Computed values

Ti$_{2}$Co$_{8}$CuNi (space group #115); PET-OMat-S (machine-learned potential); mixing energy relative to TiCo$_{4}$Cu and TiCo$_{4}$Ni in the F-43m structure -0.477 meV per atom